Calculated properties

Task: estimate the DFT-PBEsol result for AgS4Br (#88).
Answer: atomic volume 25.1 Å3/atom

Task: estimate the DFT-PBE result for Sn2NP (#166).
Answer: near-Fermi-level density of states (DOS, window half-width ≈ 0.2 eV) 0.370 states/eV per atom and mean Fermi velocity ⟨v_F⟩ 8.479 10⁵ m/s